Simulation summary

Task: estimate the PBEsol result for HfSnO4 [Cmmm, #65] (+2% uniaxial strain along [010]).
Answer: calculated minimum direct band gap 2.231 eV

Task: estimate the TPSS result for WSb2 [Pnnm].
Answer: D(E) averaged from about 0.2 eV below to about 0.2 eV above E_F 0.770 states/eV per atom

Task: estimate the PBE result for FePt2Ni [P4/mmm, #123] (-2.4% uniaxial strain along [001]).
Answer: D(E) averaged from about 0.2 eV below to about 0.2 eV above E_F 1.161 states/eV per atom, mean Fermi speed 3.326 10⁵ m/s, DOS spin polarization near E_F -43.52 %, maximum site-projected spin moment 2.954 μ_B, E_strain 4.757 meV/atom and uniaxial normal stress (compression negative) -4.295 GPa

Q: What does PBEsol give for BaAl2ZrO6 [P4/mmm]?
A: The reciprocal of the direction-averaged inverse hole effective mass is 0.808 m0.

Q: What does PBE give for Sc2InAlN4 [P4/mmm, #123]?
A: The formation energy is -1.0 eV/atom.

Q: What does HSE06@PBE give for cubic caesium silver antimony bromide?
A: The calculated minimum direct band gap is 2.712 eV.

Task: estimate the PBEsol result for manganese(II) selenide (MnSe) [R-3m, #166] (-1% biaxial strain in the (11-20) plane) (remark: doubtful: the gap is so narrow that the bands may be inverted).
Answer: m_e* 0.70 m0

Q: What does PBEsol give for BaSrIrO4 [I4mm, #107] (+2.4% biaxial strain in the (001) plane)?
A: The D(E) averaged from about 0.2 eV below to about 0.2 eV above E_F is 0.591 states/eV per atom, the E_strain is 15.34 meV/atom and the avg. in-plane stress (+ = tension) is 6.807 GPa.